Calculated properties

Calculations on an inhibitor layer of isopropanol (bound by iPrOH → C3H7O* + ½ H2) on clean Ru(0001) surface (1.57 nm² surface unit cell, packing density 0.6 molecules/nm²) with r2SCAN+rVV10 yield an average oxygen–ruthenium distance for the bonds that attach the adsorbate to the surface of 2.15 Å, an average total Bader charge of the largest chemisorbed fragment of a molecule of -0.49 e and a change in cell dipole moment relative to the uninhibited surface, positive with the positive end outward of 0.44 e Å.